DFT results

Within r2SCAN+rVV10, Cs3Tb2Te2BrCl4 (space group Pmmn) is found to have a theoretical density of 4.55 g/cm³ and a formation energy ΔEcp relative to the most competing phases of 34 meV atom⁻¹.
Within r2SCAN+rVV10, CuAlSiSe4 (space group I-4) is found to have a theoretical density of 4.52 g/cm³, a formation energy ΔEcp relative to the most competing phases of 1 meV atom⁻¹ and a cohesive energy (E_coh) of 3.99 eV per atom. As measured, CuAlSiSe4 (tetragonal) has a density of 4.23 g/cm³.
Cs3 K1 Li2 O8 P2 (space group P2_1/m) was studied in r2SCAN, where its theoretical density equals 3.80 g/cm³, its formation energy ΔEcp relative to the most competing phases equals 20 meV atom⁻¹ and its cohesive energy (E_coh) equals 4.66 eV per atom.
Within r2SCAN, KBa3CuTe4 (space group R3m) is found to have a theoretical density of 4.80 g/cm³, a formation energy ΔEcp relative to the most competing phases of 50 meV atom⁻¹ and a cohesive energy (E_coh) of 3.81 eV per atom.
Within r2SCAN, Gd4NiHf2O12 (space group P1) is found to have a theoretical density of 8.21 g/cm³, a formation energy ΔEcp relative to the most competing phases of 132 meV atom⁻¹ and a cohesive energy (E_coh) of 6.77 eV per atom.
Within r2SCAN, Ga1 In1 Sc6 (space group P-6m2) is found to have a theoretical density of 4.26 g/cm³, a formation energy ΔEcp relative to the most competing phases of 24 meV atom⁻¹, a cohesive energy (E_coh) of 4.05 eV per atom and a density of states at the Fermi level of 0.74 per eV per atom.
Hf1 Na8 O24 S6 (space group P-3) was studied in r2SCAN+rVV10, where its theoretical density equals 2.89 g/cm³ and its cohesive energy (E_coh) equals 4.63 eV per atom.
Within r2SCAN+rVV10, Cl10 Lu6 Pt1 (space group P-1) is found to have a theoretical density of 6.00 g/cm³, a formation energy ΔEcp relative to the most competing phases of 58 meV atom⁻¹ and a cohesive energy (E_coh) of 4.90 eV per atom.
As2 Fe1 Ga1 O8 (space group P3_221) was studied in r2SCAN+U, where its theoretical density equals 3.93 g/cm³ and its formation energy ΔEcp relative to the most competing phases equals 15 meV atom⁻¹.
Na2Li8O5 (space group P4/nmm) was studied in r2SCAN, where its theoretical density equals 2.30 g/cm³, its formation energy ΔEcp relative to the most competing phases equals 7 meV atom⁻¹ and its cohesive energy (E_coh) equals 3.78 eV per atom.
Within r2SCAN+rVV10, Mg3 Te4 Zn1 (space group P-43m) is found to have a theoretical density of 4.20 g/cm³, a formation energy ΔEcp relative to the most competing phases of 15 meV atom⁻¹ and a cohesive energy (E_coh) of 3.03 eV per atom.
Within r2SCAN+rVV10, La2InH2 (space group I4/mmm) is found to have a theoretical density of 6.21 g/cm³, a formation energy ΔEcp relative to the most competing phases of -19 meV atom⁻¹, a cohesive energy (E_coh) of 3.89 eV per atom and a density of states at the Fermi level of 0.29 per eV per atom.